At the r2SCAN+rVV10 level, 2H-SnS2 [P-3m1] (under biaxial strain of -0.8% in the (10-10) plane) shows a mean atomic volume of 22.7 Å^3/atom.